Simulation summary

* H-terminated Ge(110) (one H per surface Ge atom), etch step (*Ge)(*GeH)2Ge• + CH3F(g) → (*Ge)(*GeH)2GeF + CH3(g) (the dangling bond taking F from CH3F), periodic slab with a lateral area of 1.36 nm²: HSE06-D3(BJ)//r2SCAN+rVV10 with a ωB97M-V cluster correction (remark: r2SCAN+rVV10 missed its lab check on barriers; semilocal DFT tends to lower or remove radicals' barriers) intrinsic activation barrier (referenced to the adsorbed reactants) 1.34 eV, ΔETS vs. isolated reactants 1.19 eV, reverse barrier from the adsorbed products 1.27 eV, overall energy barrier (largest increase from any state to a subsequent one, including desorption) 1.34 eV
* fluorite CaF₂, lead atom occupying a calcium lattice site: r2SCAN with HSE06 band edges (remark: spin-orbit coupling matters here, and is left out; a charge may not be stable; an unsure finite-size correction; the host's gap may be too narrow) E(3-/4-) - E_VBM 9.17 eV, E_CBM - E(3-/4-) 0.27 eV
* low quartz (SiO₂), carbon atom occupying an oxygen lattice site complexed with a zirconium atom occupying a silicon lattice site, charge +1, spin 1/2, about C1 symmetry, nucleus: O with 2 Si at 1.60 to 1.61 Å, 3.12 Å from the atom with the most spin: hybrid DFT (HSE06) (remark: a lower, rearranged state exists) atomic p spin population ρp (PAW sphere) 0.004 electrons
* ordered Hf₀.₅Zr₀.₅O₂ (Pc), strontium atom occupying a hafnium lattice site complexed with an yttrium atom occupying a hafnium lattice site, -1 charge state, polar o-phase, Hf and Zr ordered on alternate (001) planes: DFT (r2SCAN) (remark: such values missed their lab check) initial-state ΔEB(O 1s), defective minus perfect crystal, for a single atom 3.0 Å from the defect centre (lower signed value of 2 site types there) -0.62 eV, initial-state O 1s core-level binding energy shift relative to the pristine crystal for an atom 3.0 Å from the defect center (higher value of 2 inequivalent site types at that distance) -0.44 eV, initial-state O 1s core-level binding energy shift relative to the pristine crystal for an atom 3.4 Å from the defect center 0.12 eV, initial-state O 1s core-level binding energy shift relative to the pristine crystal for an atom 3.5 Å from the defect center -0.53 eV, initial-state O 1s core-level binding energy shift relative to the pristine crystal for an atom 3.8 Å from the defect center -0.23 eV, initial-state O 1s core-level binding energy shift relative to the pristine crystal for an atom 3.9 Å from the defect center -0.19 eV
* dissociation of adsorbed HCOOH into adsorbed CHOH and O on CO-precovered Mo(321) (9.0 CO per nm²), simulation cell of 1.11 nm² in the surface plane: rev-vdW-DF2 (remark: this method missed its lab check on clean surfaces' barriers; the layer has a lower arrangement that the search missed; the barrier may be too high, as the path starts above the reactants' lowest state; the layer rearranges into a higher form than its reference, and a lower one may exist; the search may have missed a lower arrangement of the layer; any barrier to entering the layer is left out) ETS relative to the gas-phase reactant -0.70 eV
* thermal ALD of tungsten on W(110) with WCl₅ as the precursor, followed by NH₃ and then H₂, doses: 10 Pa for 2 s then 100 Pa for 10 s then 100 Pa for 10 s, with 5 s purges: a mean-field microkinetic model on optB88-vdW//rev-vdW-DF2 (worse than guessing on published processes) (remark: this model missed its lab check; depends on steps whose barriers are unknown; saturation is unsure, as dense layers rebuild the surface; self-limited growth) net growth per cycle (GPC) of W at 400 °C 0.74 atoms/nm²
* bilayer of a-HfO₂ on top of a-In₂O₃, O atom (bonded to 3 In at 2.06 to 2.28 Å; 3.4 Å from the defect's centre; 5.4 Å into the amorphous In2O3 from the interface) at Al on In's site with added H (charge +1; 3.5 Å into the amorphous In2O3 from the interface) in a stack: r2SCAN ΔSCF on HSE06 geometries (remark: atoms' shifts narrowly missed their lab check; one small model of the interface; includes a wider rearrangement of the stack) O 1s BE shift vs. the same atom without the defect 0.32 eV
* monoclinic HfO₂, tin atom occupying a hafnium lattice site complexed with a tantalum atom occupying a hafnium lattice site, spin-polarized, total moment 1 μB at charge state 0 and 0 μB at charge state -1: hybrid DFT (HSE06) (remark: one charge is never the lowest (negative U); the host also self-traps holes; such energies were too low in their lab check) vertical emission energy for radiative hole capture at charge state -1 2.92 eV, vertical absorption energy for exciting a valence band electron to the defect at charge 0 5.09 eV
* amorphous In-Zn oxide (In:Zn = 1:3), O atom (bonded to 1 In and 3 Zn; 3.99 Å from the defect) at an O vacancy with one H 3.4 Å away (charge -1; as H on metal; the missing O was bonded to 3 In and 1 Zn; the metals nearest to the vacant site are In at 1.7 Å, Zn at 2.0 Å, Zn at 2.2 Å, Zn at 2.7 Å and Zn at 3.0 Å): DFT (r2SCAN) (remark: such values missed their lab check; a learned potential made the glass; it may ionize in a larger cell; metals trap two of the electrons, and in HSE06 such forms are almost never as stable as charge +1; the sign means little, as η is near 1) ¹⁷O C_Q -1.26 MHz, asymmetry parameter of the nuclear quadrupole interaction 0.98
* adsorbate-free Al(111) surface, ordered monolayer of the phosphonic acid C18H39O3P (R-PO(OH)2 → RPO3* + H2, R = octadecyl), 4.15 molecules/nm², 2 per cell: r2SCAN+rVV10 on rev-vdW-DF2 geometries (remark: not checked against measurements; a thicker slab binds a little more weakly) monolayer formation energy per molecule from the uncoated substrate and the vapor (negative values favorable) -4.80 eV
* NO(ads) on Rh(100), simulation cell of 1.16 nm² in the surface plane: rev-vdW-DF2 average E_ads at 0.9 adsorbates/nm², negative for exothermic adsorption -2.74 eV, average E_ads at 3.4 adsorbates/nm², negative for exothermic adsorption -2.76 eV, average E_ads at 5.2 adsorbates/nm², negative for exothermic adsorption -2.71 eV, average E_ads at 6.9 adsorbates/nm², negative for exothermic adsorption -2.70 eV, average E_ads at 8.6 adsorbates/nm², negative for exothermic adsorption -2.67 eV, average E_ads at 10.3 adsorbates/nm², negative for exothermic adsorption -2.60 eV
* splitting of SiHCH₂CHCH₂* into CH₂CHCH₂* + SiH* on the mixed cobalt/silicon-terminated CoSi₂(110) surface: harmonic transition-state theory on optB88-vdW//rev-vdW-DF2 (remark: the same calculation in rev-vdW-DF2 missed its lab check on barriers) log10 of the site-normalized backward rate constant in s⁻¹ at unit coverages, 300 °C 5.6
* bare (-111) surface of monoclinic ZrO₂, N atom (bonded to 2 C and Ti; one of 2 alike) of intact adsorbed Ti(NMe2)4, coverage 0.75 × 10¹⁴ cm⁻²: r2SCAN+rVV10 shortest N–C bond 1.44 Å, longest N–C bond length 1.45 Å, N-Ti bond distance 1.95 Å, height above the topmost non-hydrogen atom of the adsorbate-free surface 2.5 Å
* diffusion of the interstitial B along the Σ5 (210)[001] symmetric tilt grain boundary in fluorite NiSi2: DFT (r2SCAN) (remark: not checked against measurements; a path might leave an antisite behind; some host atoms leave their sites in the lowest form) lowest activation energy for migration along the boundary minus that in the bulk 1.69 eV, migration barrier in the easiest direction minus the bulk's, plus the segregation energy -1.87 eV
* a-In–Ga–Zn–O with cation ratio In:Ga:Zn = 1:2:1, O atom (bonded to 2 In, 1 Ga and 1 Zn; 3.20 Å from the defect) at an O vacancy holding two H (charge +2; as one H on metal and a hydroxyl; the missing O was bonded to 1 In, 1 Ga and 1 Zn; nearest metals Zn at 1.9 Å, Ga at 2.1 Å, In at 2.9 Å, Ga at 3.3 Å and Ga at 3.3 Å): DFT (r2SCAN) (remark: not checked against measurements; a learned potential made the glass; without the cell's charged background, about 0.2 eV higher per unit of positive charge; with the core hole its sign may differ) initial-state ΔBE(O 1s) vs. the O mean in the defect-free film 0.03 eV, initial-state O 1s core-level shift (CLS) from the same atom's binding energy in the pristine structure 0.16 eV
* gaseous AgCp, name: (cyclopentadienyl)silver: G0W0@ωB97X-D3(BJ)//ωB97X-D3(BJ) (remark: not checked against measurements) binding energy of the occupied level numbered 7 from the HOMO, degenerate sets counted once 12.8 eV, binding energy of the occupied level numbered 8 from the HOMO, degenerate sets counted once 13.1 eV, binding energy of the occupied level numbered 9 from the HOMO, degenerate sets counted once 13.6 eV, binding energy of the occupied level numbered 10 from the HOMO, degenerate sets counted once 16.6 eV, binding energy of the occupied level numbered 11 from the HOMO, degenerate sets counted once 17.1 eV, binding energy of the occupied level numbered 12 from the HOMO, degenerate sets counted once 21.4 eV
* amorphous SiO2 with one OH group to six Si (modelled as Si36O75H6), reaction Si-O + CH3OH → Si-OCH3 + H-O of one molecule with one Si-O bond, at one 1.61 Å bond picked for a low product, with the attacked Si bonded to 4 O, and the leaving O to 2 Si at an angle of 141° to the bond, before the molecule comes: r2SCAN+rVV10 (remark: the glass is a bond-switching model) attacked-Si Bader charge 3.27 e, Bader effective charge of the departing O atom -1.64 e
* bixbyite In₂O₃(111) fluorinated to 3.4 bridge-bonded F atoms nm⁻², O atom (in C5HF6O2; bonded to C, and to In of the surface; one of 2 alike) of reacted hexafluoroacetylacetone (enol) (split into C5HF6O2 (on In) and H (on O)), coverage 0.56 × 10¹⁴ cm⁻²: PBEsol ΔSCF on r2SCAN+rVV10 geometries (remark: not checked against measurements; other products may be lower) shift in O 1s binding energy from O bonded to C in gaseous Hhfac -1.29 eV
* aqueous-phase scission of the Si-O linkage by HF in the Si(CH₃)(OH)₂-OSiH₃ cluster representing a low-κ SiCOH dielectric, microsolvated by 2 extra waters, 1 mol/L etchant, associative route: r2SCAN-D4/SMD//B3LYP-D4 (remark: this method missed its lab check) free energy of the pre-reaction complex with respect to the isolated reactants at 25 °C 13.1 kJ/mol, free energy of TS1 with respect to the isolated reactants at 25 °C (Si–F formation with 2 H transfers) 56.8 kJ/mol, relative free energy ΔG of the adduct IM1 at 25 °C (separated reactants taken as zero) 54.8 kJ/mol, Gibbs free energy change from the isolated reactants to the second transition state (involving 2 H transfers) at 25 °C 54.0 kJ/mol, relative Gibbs energy of the adduct INT2 (25 °C, separated reactants as zero) 42.0 kJ/mol, relative free energy of the product complex (PC) at 25 °C, with the sum of the isolated reactants set to zero 5.0 kJ/mol
* outward migration of boron at the Ni/Si-terminated (010) surface of NiSi, lattice parameters b < a < c, 1.7 B atoms per nm², most stable site 2.15–4.3 Å deep → most stable site 0–2.15 Å deep: BEEF-vdW on rescaled rev-vdW-DF2 geometries (remark: not checked against measurements; the saddle leads to a state with a displaced host atom; not the effective barrier, as the route passes a lower minimum that would trap the atom) energy of the saddle point relative to the starting site, without zero-point energy 0.30 eV
* Cl-decorated V_N near the interface between Si₃N₄ and the polar Al₀.₂₅Ga₀.₇₅N surfaces, 1.2 Å on the a-Si₃N₄ side of interface 1, Al₀.₂₅Ga₀.₇₅N(0001) metal face: HISS (remark: one site in one model; a metastable level in HSE06; the same calculation in HSE06 missed its lab check) +2/+1 trap level above the Al₀.₂₅Ga₀.₇₅N valence band edge 3.92 eV
* hydroxylated α-Al2O3(0001), with 15.3 bridging OH per nm², C atom (in C10H24N3W; bonded to N and 3 C; one of 2 alike) of the adsorbed product of the step O-H* + W(NtBu)2(NMe2)2 → O-W(NtBu)2(NMe2)* + HNMe2, coverage 0.73 per nm²: HSE06 ΔSCF on r2SCAN+rVV10 geometries (remark: its lab check passed, but had no case like this; the product may have lower forms) binding energy Eb of the carbon 1s level with respect to the vacuum level of the surface without adsorbates (calibrated to one measured line) 289.77 eV
* C (Fd-3m), S on C's site next to S on C's site, in its lowest form at each charge: hybrid DFT (HSE06) E(2+/+) - E_VBM 2.80 eV, pressure coefficient of the energy separation from the VBM up to the (+2/+1) level -13 meV/GPa, rate of change with pressure of EC − ET for the (+2/+1) level 19 meV/GPa
* vitreous MgAl₂O₄, reaction Al-O + HF → Al-F + H-O of one molecule with one Al-O bond, 1.84 Å Al–O bond, the one site taken for a low TS, attacked Al neighbours 5 O, leaving O neighbours 2 Al and 1 Mg, 94° and 141° to the bond, FS: r2SCAN+rVV10 (remark: a learned potential made the glass; other bonds change too; the attacked bond doesn't fully break) distance between the attacked Al and the leaving O 2.08 Å, interatomic distance from the attacked Al center to the F of the reacting molecule 1.78 Å, F–H distance (F from the molecule, H the transferred atom) 3.58 Å, distance between the leaving-group oxygen and the transferring hydrogen 0.98 Å